First-principles data

Calculations on Cl6Mo (#162) (at 1 gigapascals) with r2SCAN+D3(BJ) (remark: without LO-TO splitting) yield a highest optical phonon frequency at Γ of 394 cm^-1. With PET-OMat-S (machine-learned potential), we obtain for Al8Cu2RhTi (#89) a volume of 15.9 Å³ per atom.